DFT results

PET-OMat-S (machine-learned potential) predicts that Cs₄Ca₂MgZnAs₄ in I4̄2m has a transverse speed of sound in a polycrystal of 1.647 km/s and an elastic Debye temperature of 167.8 K.

r2SCAN+SOC predicts that La₂PdCuGe₂ in P6̄m2 has a calculated band gap of 0.0 eV.

vdW-DF gives CaF2 in Fm-3m (+2.25% shear strain between [001] and [110]) an energy relative to the unstrained cell of 0.663 meV/atom and a shear stress of 0.649 GPa.

HSE06 gives MnNi₂Ga in P4/mmm (remark: doubtful: it relaxed to a cell whose proportions differ from the given one's by over 8%) a net moment of 1.3 μB/atom. In experiments on MnNi2Ga (martensite), the saturation moment per atom is 1 μB (approximate, read from composition map).